Calculated properties

monoclinic HfO2 (space group P21/c), Pb on Hf's site, charge +1, spin 1/2, about C1 symmetry, nucleus: Hf with 7 O at 2.04 to 2.21 Å, 2.14 Å from the atom with the most spin | DD-PBE0 on HSE06 geometries (remark: the isotropic part lacks core polarization) | ¹⁷⁷Hf Fermi contact hyperfine interaction -18.1 MHz | dipolar ¹⁷⁷Hf hyperfine coupling constant T (A∥ = a_iso + 2T) -0.72 MHz